formula; space group; method; remark; result
Ba2SiO4; P21/m; r2SCAN; -; "stiffness coefficient c11 87.9 GPa; stiffness coefficient c12 38.3 GPa; stiffness coefficient c13 35.6 GPa; stiffness coefficient c22 88.6 GPa; stiffness coefficient c23 34.2 GPa; stiffness coefficient c33 64.3 GPa"
NaCu3Ru4O12; Im-3; r2SCAN; -; "stiffness coefficient c11 434 GPa; stiffness coefficient c12 139 GPa; stiffness coefficient c44 82.7 GPa"
Sc12PdIn3; P4/mmm; r2SCAN; -; "stiffness coefficient c11 98.2 GPa; stiffness coefficient c12 43.9 GPa; stiffness coefficient c13 58.5 GPa; stiffness coefficient c33 93.8 GPa; stiffness coefficient c44 45.9 GPa; stiffness coefficient c66 46.4 GPa"
Mn4RhPd3; Pmmm; r2SCAN; -; "stiffness coefficient c44 108 GPa; stiffness coefficient c55 62.7 GPa; stiffness coefficient c66 110 GPa"
La3Pd2CuAl3; P-62m; r2SCAN; -; "stiffness coefficient c11 103 GPa; stiffness coefficient c12 52.9 GPa; stiffness coefficient c13 65.9 GPa; stiffness coefficient c33 151 GPa; stiffness coefficient c44 49.4 GPa"
Mn2VTe4; C2/m; r2SCAN; -; "stiffness coefficient c44 22.1 GPa; stiffness coefficient c55 24.8 GPa; stiffness coefficient c66 30.1 GPa; stiffness coefficient c15 -4.6 GPa; stiffness coefficient c25 3.8 GPa; stiffness coefficient c35 2.2 GPa"
Ag6AuZn2; C2/m; r2SCAN; -; stiffness coefficient c46 2.6 GPa
Sc5NS4; I4/m; r2SCAN; -; "stiffness coefficient c11 207 GPa; stiffness coefficient c12 61.1 GPa; stiffness coefficient c13 41.2 GPa; stiffness coefficient c33 256 GPa; stiffness coefficient c44 57.7 GPa; stiffness coefficient c66 57.7 GPa"
Pd3Se4; R-3m; r²SCAN+rVV10; -; "stiffness coefficient c11 135 GPa; stiffness coefficient c12 66.6 GPa; stiffness coefficient c13 45.0 GPa; stiffness coefficient c33 69.6 GPa; stiffness coefficient c44 23.6 GPa; stiffness coefficient c14 10.4 GPa"
Y2CoNiZn; Imm2; r2SCAN; -; "stiffness coefficient c11 130 GPa; stiffness coefficient c12 62.9 GPa; stiffness coefficient c13 70.6 GPa; stiffness coefficient c22 140 GPa; stiffness coefficient c23 61.4 GPa; stiffness coefficient c33 129 GPa"
Ti3Co2Zn3; P-62m; r2SCAN; -; "stiffness coefficient c11 223 GPa; stiffness coefficient c12 103 GPa; stiffness coefficient c13 91.1 GPa; stiffness coefficient c33 200 GPa; stiffness coefficient c44 51.6 GPa"
SrRh6Sn6; Immm; r2SCAN; -; "stiffness coefficient c11 240 GPa; stiffness coefficient c12 78.0 GPa; stiffness coefficient c13 78.6 GPa; stiffness coefficient c22 338 GPa; stiffness coefficient c23 79.3 GPa; stiffness coefficient c33 240 GPa"
Dy-124 (Ba2DyCu4O8); -; r2SCAN; -; "stiffness coefficient c44 18.3 GPa; stiffness coefficient c55 83.5 GPa; stiffness coefficient c66 59.8 GPa"
Sc2Ni2BiSb; Pm; r2SCAN; -; "stiffness coefficient c44 64.2 GPa; stiffness coefficient c55 63.9 GPa; stiffness coefficient c66 72.4 GPa; stiffness coefficient c15 -0.2 GPa; stiffness coefficient c25 0.0 GPa; stiffness coefficient c35 0.0 GPa"
ScIrIn5; P4/mmm; r2SCAN; -; "stiffness coefficient c11 148 GPa; stiffness coefficient c12 46.5 GPa; stiffness coefficient c13 66.2 GPa; stiffness coefficient c33 127 GPa; stiffness coefficient c44 31.2 GPa; stiffness coefficient c66 27.7 GPa"
Ba2AuN; R-3m; r²SCAN+rVV10; -; "stiffness coefficient c11 61.4 GPa; stiffness coefficient c12 30.7 GPa; stiffness coefficient c13 31.0 GPa; stiffness coefficient c33 83.0 GPa; stiffness coefficient c44 26.7 GPa; stiffness coefficient c14 9.5 GPa"
AgGa6Sn; P-1; r2SCAN; -; "stiffness coefficient c45 -6.4 GPa; stiffness coefficient c46 9.6 GPa; stiffness coefficient c56 1.8 GPa"
AgBi2Se4; C2/m; r²SCAN+rVV10; -; stiffness coefficient c46 6.0 GPa
orthorhombic Fe3B; Pnma; r2SCAN; -; "stiffness coefficient c11 326 GPa; stiffness coefficient c12 153 GPa; stiffness coefficient c13 145 GPa; stiffness coefficient c22 343 GPa; stiffness coefficient c23 151 GPa; stiffness coefficient c33 356 GPa"
GeIrSe4; C2/m; r²SCAN+rVV10; -; "stiffness coefficient c11 50.0 GPa; stiffness coefficient c12 24.5 GPa; stiffness coefficient c13 23.3 GPa; stiffness coefficient c22 109 GPa; stiffness coefficient c23 56.3 GPa; stiffness coefficient c33 145 GPa"
BaSrCaAu2; C2/m; r2SCAN; -; "stiffness coefficient c44 14.6 GPa; stiffness coefficient c55 12.0 GPa; stiffness coefficient c66 13.2 GPa; stiffness coefficient c15 0.0 GPa; stiffness coefficient c25 1.3 GPa; stiffness coefficient c35 -3.1 GPa"
Ag5VO4F2; Amm2; r2SCAN; elastically unstable; "stiffness coefficient c44 15.5 GPa; stiffness coefficient c55 6.3 GPa; stiffness coefficient c66 -10.7 GPa"
C5H4O2N2; P21; r²SCAN+rVV10; -; "stiffness coefficient c44 23.8 GPa; stiffness coefficient c55 9.4 GPa; stiffness coefficient c66 9.5 GPa; stiffness coefficient c15 -0.4 GPa; stiffness coefficient c25 -8.3 GPa; stiffness coefficient c35 -5.3 GPa"
Fe2Ni2Pd3; C2/m; r2SCAN; -; "stiffness coefficient c44 84.3 GPa; stiffness coefficient c55 55.5 GPa; stiffness coefficient c66 102 GPa; stiffness coefficient c15 -19.9 GPa; stiffness coefficient c25 6.5 GPa; stiffness coefficient c35 34.9 GPa"